{"formula": "the reaction Ru(C2H5)Cp(CO)2* + H* → RuCp(CO)2* + C2H6* on Ru(10-15)", "xc": "harmonic transition-state theory on optB88-vdW//rev-vdW-DF2", "remark": "the same calculation in rev-vdW-DF2 missed its lab check on barriers; an adsorbate's ring lies on the surface, and has nearly left its metal; a much lower path may exist", "log10 kb (s⁻¹ per site, unit coverages) at 300 °C": -19.6}
{"formula": "Ta(CH3)3(NH2)Cl2* dissociation into Ta(CH3)2(NH2)Cl2* + CH3* on the nitrogen-terminated (10-11) surface of ε-TaN", "xc": "harmonic transition-state theory on r2SCAN+rVV10//rev-vdW-DF2", "remark": "the same calculation in rev-vdW-DF2 missed its lab check on barriers; a bond is so stretched that an adsorbate may be little more than its pieces; no saddle was found on the path; further bonds break past the saddle", "log10 kb (s⁻¹ per site, unit coverages) at 300 °C": -7.5}
{"formula": "reaction SiH3CH3* → CH3* + SiH3* on Co/Si-terminated CoSi(100) precovered with 6.8 CH3 per nm²", "case": "supercell area of 1.17 nm²", "xc": "harmonic transition-state theory on RPBE//rev-vdW-DF2", "remark": "the layer rearranges into a higher form than its reference, and a lower one may exist", "log10 kb (s⁻¹ per site, unit coverages) at 300 °C": 4.8, "log10 of the reactive sticking coefficient at 300 °C, neglecting site blocking by the layer": -25.8}
{"formula": "dissociation of adsorbed H2 into 2 adsorbed H on Al/Rh-terminated RhAl(110) precovered with N(CH3)2 at 3.0 per nm²", "case": "supercell area of 1.01 nm²", "xc": "harmonic transition-state theory on r2SCAN+rVV10//rev-vdW-DF2", "remark": "the same calculation in rev-vdW-DF2 missed its lab check on clean surfaces' barriers", "log10 kb (s⁻¹ per site, unit coverages) at 300 °C": 5.8, "log10 of the reactive sticking coefficient at 300 °C, neglecting site blocking by the layer": 0.0}
{"formula": "the reaction IrO(EtCp)* → IrO* + (EtCp)* on Ir(100)", "xc": "harmonic transition-state theory on optB88-vdW//rev-vdW-DF2", "remark": "the same calculation in rev-vdW-DF2 missed its lab check on barriers", "log10 kb (s⁻¹ per site, unit coverages) at 300 °C": -1.5}
{"formula": "CH3CH2CH3* → CH3CH2CH2* + H*, Al/Cu-terminated θ-CuAl2(101)", "xc": "harmonic transition-state theory on RPBE//rev-vdW-DF2", "log10 kb (s⁻¹ per site, unit coverages) at 300 °C": 0.4, "log₁₀ of the surface reaction probability per collision from the gas phase at 300 °C": -19.7}
{"formula": "Al(C2H5)3* + NiCl2* -> Al(C2H5)3Cl* + NiCl* on Al-terminated Ni2Al3 (10-11)", "xc": "harmonic transition-state theory on rev-vdW-DF2", "remark": "this method missed its lab check on barriers; a reactant or product has no intact minimum; further bonds break past the saddle", "log10 kb (s⁻¹ per site, unit coverages) at 300 °C": 6.6}
{"formula": "CHN(C)CHCHN* → CHCHN* + CHNC* on Co/Si-terminated CoSi2(110)", "xc": "harmonic transition-state theory on r2SCAN+rVV10//rev-vdW-DF2", "remark": "the same calculation in rev-vdW-DF2 missed its lab check on barriers; the barrier may be far too high, as the path may not begin at the reactant's lowest pose", "log10 kb (s⁻¹ per site, unit coverages) at 300 °C": 0.8}
{"formula": "reaction NiCl2* + H* → NiCl* + HCl* on Ni-terminated δ-Ni2Si(100) (axes b < a < c) precovered with 11.5 H per nm²", "case": "supercell area of 1.05 nm²", "xc": "harmonic transition-state theory on optB88-vdW//rev-vdW-DF2", "remark": "the same calculation in rev-vdW-DF2 missed its lab check on clean surfaces' barriers; an adsorbed state may be short-lived; the layer rearranges into a higher form than its reference, and a lower one may exist; the path's real top is probably higher; only an estimate, as no saddle converged", "log10 kb (s⁻¹ per site, unit coverages) at 300 °C": 5.5}
{"formula": "dissociation of adsorbed Al(N(CH3)2)2(Cp) into Al(N(CH3)2)2 and Cp, both adsorbed, on Al-terminated NiAl(100)", "xc": "harmonic transition-state theory on rev-vdW-DF2", "remark": "this method missed its lab check on barriers", "log10 kb (s⁻¹ per site, unit coverages) at 300 °C": 1.7, "log₁₀ of the surface reaction probability per collision from the gas phase at 300 °C": 0.0}
{"formula": "the reaction SiH3CH3* → SiH2CH3* + H* on Ni/Si-terminated NiSi(111) precovered with 0.6 iPr-dad per nm²", "case": "1.54 nm² cell, iPr-dad: 1,4-diisopropyl-1,4-diazabutadiene", "xc": "harmonic transition-state theory on rev-vdW-DF2", "remark": "this method missed its lab check on clean surfaces' barriers; the saddle is mainly another motion than the bond's breaking", "log10 kb (s⁻¹ per site, unit coverages) at 300 °C": 0.1, "log10 of the reactive sticking coefficient at 300 °C, neglecting site blocking by the layer": -2.1}
{"formula": "reaction AlCpI2* → AlI2* + (Cp)* on Al/Cu-terminated η2-CuAl(001) (axes b < c < a)", "xc": "harmonic transition-state theory on RPBE//rev-vdW-DF2", "log10 kb (s⁻¹ per site, unit coverages) at 300 °C": 2.6, "log₁₀ of the surface reaction probability per collision from the gas phase at 300 °C": -6.0}
{"formula": "bromine transfer from adsorbed SiBr2I2 to the Si-terminated HfSi(210) surface (b < c < a setting) to form adsorbed SiBrI2", "xc": "harmonic transition-state theory on rev-vdW-DF2", "remark": "this method missed its lab check on barriers; it probably has a faster way to split", "log10 kb (s⁻¹ per site, unit coverages) at 300 °C": 7.1, "log₁₀ of the surface reaction probability per collision from the gas phase at 300 °C": 0.0}
{"formula": "SiCl2I* dissociation into SiClI* and Cl* on the Si-terminated C49-TiSi2(021) surface (a < c < b)", "xc": "harmonic transition-state theory on r2SCAN+rVV10//rev-vdW-DF2", "remark": "the same calculation in rev-vdW-DF2 missed its lab check on barriers; the surface itself rearranges; further bonds break past the saddle", "log10 kb (s⁻¹ per site, unit coverages) at 300 °C": 6.1}
{"formula": "reaction Rh(EtCp)(cod)* + O* → Rh(cyclo[CCH2CH2CHCHCH2CH2CH])(EtCp)* + OH* on Rh(100)", "case": "cod: 1,5-cyclooctadiene", "xc": "harmonic transition-state theory on rev-vdW-DF2", "remark": "this method missed its lab check on barriers; an adsorbate's ring lies on the surface, and has nearly left its metal", "log10 kb (s⁻¹ per site, unit coverages) at 300 °C": -15.8}
{"formula": "reaction Si2H6* → 2 SiH3* on Si-terminated tetragonal MoSi2(112) precovered with 3.6 (Cp) per nm²", "case": "supercell area of 1.65 nm²", "xc": "harmonic transition-state theory on RPBE//rev-vdW-DF2", "remark": "the layer rearranges into a higher form than its reference, and a lower one may exist; the barrier may be too high, as the path starts above the reactants' lowest state; the search may have missed a lower arrangement of the layer", "log10 kb (s⁻¹ per site, unit coverages) at 300 °C": -2.9}
{"formula": "the reaction Si2H6* → SiH3SiH2* + H* on Ru/Si-terminated CsCl-type RuSi(110) precovered with 3.1 PF3 per nm²", "case": "0.97 nm² cell", "xc": "harmonic transition-state theory on optB88-vdW//rev-vdW-DF2", "remark": "the same calculation in rev-vdW-DF2 missed its lab check on clean surfaces' barriers; an adsorbate has partly split", "log10 kb (s⁻¹ per site, unit coverages) at 300 °C": 4.5}
{"formula": "the reaction H2* → 2 H* on Al/Sc-terminated Al3Sc(111) precovered with 16.4 Al per nm²", "case": "1.16 nm² cell", "xc": "harmonic transition-state theory on RPBE//rev-vdW-DF2", "remark": "the surface itself rearranges", "log10 kb (s⁻¹ per site, unit coverages) at 300 °C": 0.6}
{"formula": "reaction AlH2(hfac)* → AlH(hfac)* + H* on Cu(111)", "case": "hfac: hexafluoroacetylacetonate", "xc": "harmonic transition-state theory on optB88-vdW//rev-vdW-DF2", "remark": "the same calculation in rev-vdW-DF2 missed its lab check on barriers; the saddle is mainly another motion than the bond's breaking", "log10 kb (s⁻¹ per site, unit coverages) at 300 °C": 10.7, "log₁₀ of the surface reaction probability per collision from the gas phase at 300 °C": 0.0}
{"formula": "the reaction Al(CH3CH(CH2)CH3)(Cp)* → Al(Cp)* + CH3CH(CH2)CH3* on Al/Ir-terminated IrAl(110)", "xc": "harmonic transition-state theory on optB88-vdW//rev-vdW-DF2", "remark": "the same calculation in rev-vdW-DF2 missed its lab check on barriers; the barrier may be far too high, as the top wasn't joined to the reactant; no saddle, as the path falls straight to the products", "log10 kb (s⁻¹ per site, unit coverages) at 300 °C": 4.1}
{"formula": "reaction Co(CH3N(CH3)CH2CHN(CH3)CH3)Cl* → CoCl* + CH3N(CH3)CH2CHN(CH3)CH3* on Co(0001)", "xc": "harmonic transition-state theory on RPBE//rev-vdW-DF2", "remark": "a lower minimum than the products' lies just after the saddle; an earlier saddle may be higher", "log10 kb (s⁻¹ per site, unit coverages) at 300 °C": 4.9}
{"formula": "the reaction Al(C2H5)3Cl* + TiCpCl2* → Ti(C2H5)CpCl2* + Al(C2H5)2Cl* on Al-terminated Al3Ti(110)", "xc": "harmonic transition-state theory on optB88-vdW//rev-vdW-DF2", "remark": "the same calculation in rev-vdW-DF2 missed its lab check on barriers; a bond is so stretched that an adsorbate may be little more than its pieces; only an estimate, as no saddle converged", "log10 kb (s⁻¹ per site, unit coverages) at 300 °C": 1.8}
{"formula": "Al(CH3)3Cl(ads) → Al(CH3)2Cl(ads) + CH3(ads) on Ni(111)", "xc": "harmonic transition-state theory on optB88-vdW//rev-vdW-DF2", "remark": "the same calculation in rev-vdW-DF2 missed its lab check on barriers; a bond is so stretched that an adsorbate may be little more than its pieces; a pose with a barely broken bond is lower; only an estimate, as no saddle converged", "log10 kb (s⁻¹ per site, unit coverages) at 300 °C": 8.1}
{"formula": "the reaction SiH2Cl2* → SiH2Cl* + Cl* on Si-terminated NiSi2(111) precovered with 8.7 Cl per nm²", "case": "1.15 nm² cell", "xc": "harmonic transition-state theory on RPBE//rev-vdW-DF2", "remark": "the surface itself rearranges; the layer rearranges into a higher form than its reference, and a lower one may exist; the barrier may be too high, as the path starts above the reactants' lowest state", "log10 kb (s⁻¹ per site, unit coverages) at 300 °C": 2.0}